- NbCr2Si6 (space group C222), -1% biaxial strain in the (001) plane: PBE first-shell Cr bond distance (max.) 2.654 Å, strain perpendicular to the (001) plane 0.478 %
- Mo4STe7 (space group P3m1), +1.2% biaxial strain in the (0001) plane: LDA calculated electronic band gap 0.00 eV
- MnPtNi2 (space group Pmmm): PBE ρ_calc 11.89 g/cm³, mean NN distance 2.590 Å, a-axis lattice constant 2.694 Å, lattice constant b 3.630 Å, cell parameter along the c axis 5.248 Å, average distance from the Mn site to its 12 nearest neighbors 2.619 Å
- Li4NCl (space group R-3m), -1% biaxial strain in the (0001) plane: WC electron band mass 0.42 m_e
- TlCoAsO4 (space group C2/c): PBE+U largest local spin magnetic moment μ_spin 2.690 μ_B
- CaMg4Sc (space group F-43m): r2SCAN V/N 25.6 Å3/atom
- BAlNP (space group R3m), -1% biaxial strain in the (0001) plane: SevenNet-l3i5 (machine-learned potential) V/N 11.3 Å3/atom
- InGaSeTe (space group P-6m2): PBE+D3(BJ) a-axis lattice constant 4.051 Å, cell parameter along the c axis 16.52 Å, ρ_calc 5.533 g/cm³, mean NN distance 2.649 Å
- In2SeS (space group P-6m2): PBE+D3 softest optical mode frequency at q = 0 (negative if unstable) 22.43 cm^-1
- B2 rubidium chloride, +0.5% biaxial strain in the (110) plane: PBE orientationally averaged electronic relative permittivity εr,∞ 2.689 [experiment: unstrained RbCl (NaCl structure, Fm-3m): electronic permittivity = 2.19 (square of refractive index)]
- Mg2PbGeO4 (space group Cm): r2SCAN electron band mass 0.47 m_e
- Tl2BiSbTe4 (space group C2/m): PET-OMat-S (machine-learned potential) bulk modulus 27 GPa
- scandium niobate (space group P-4m2): PBE V/N 10.8 Å3/atom
- W3Mo5N8 (space group P-6m2), +1.5% uniaxial strain along [0001], other dimensions held: r2SCAN average DOS within approximately ±0.4 eV of the Fermi level 0.372 states/eV per atom, strain energy Es 5.145 meV per atom, uniaxial stress (tension positive) 10.98 GPa
- CdMgSSe (space group Pmm2): MACE-MPA-0 (machine-learned potential) bulk modulus 47 GPa
- Si2As2O (space group Cmc21): PBE electron band mass 0.39 m_e
- MgZn2O3 (space group P3m1), P3m1 order with 33% unlike pairs: PBEsol V/N 11.9 Å3/atom
- MoSi (space group P213): LDA average DOS within approximately ±0.2 eV of the Fermi level 0.690 states/eV per atom
- B2 AlRh (space group Pm-3m): CHGNet 0.3.0 (machine-learned potential) longitudinal wave velocity of the polycrystalline aggregate 5.095 km/s, shear sound speed (polycrystalline) 2.368 km/s, θD from elastic constants 332.9 K
- Mo3ReS8 (space group Pmm2): r2SCAN+rVV10 a-axis lattice constant 3.166 Å, lattice constant b 12.37 Å, cell parameter along the c axis 5.508 Å, ρ_calc 5.621 g/cm³, mean NN distance 2.394 Å
- InBN2 (space group Cmm2): rev-vdW-DF2 enthalpy of formation 0.03 eV/atom
- Na2BaMgP2O8 (space group P-3), -1.5% biaxial strain in the (0001) plane: HSE06@PBE calculated electronic band gap 6.93 eV
- HfSnO4 (space group Cmmm), -1.2% uniaxial strain along [100]: GW (G₀W₀@PBEsol) calculated min. direct gap 4.070 eV
- In4AlAs5 (space group R3m): r2SCAN V/N 27.3 Å3/atom